First-principles data

[DFT-PBEsol] ordered Ba0.5Sr0.5ZrO3 (P4/mmm), +3.6% shear strain between [100] and [001]: harmonic mean of the directional hole effective masses = 1.247 mₑ, E(ε) − E(0) = 4.592 meV atom⁻¹, shearing stress = 2.843 GPa
[DFT-PBEsol] Cl1 Cs1 F1 K1 (P4/mmm) (remark: doubtful): harmonic mean of the directional hole effective masses = 2.096 mₑ
[DFT-PBE] ordered ZnSn0.25Ge0.25Si0.5N2 (P1), -3% uniaxial strain along [100], other dimensions held: harmonic mean of the directional hole effective masses = 0.721 mₑ, E(ε) − E(0) = 11.75 meV atom⁻¹, applied uniaxial stress (σ > 0 for tension) = -10.72 GPa
[RPBE] Sr3ReH7 (strontium rhenium hydride) (P63/mmc): harmonic mean of the directional hole effective masses = 2.268 mₑ